CdMgZn2Te4 (I-4, tetragonal) was studied in DFT-PBEsol, where its theoretical direct gap E_g,dir equals 1.317 eV.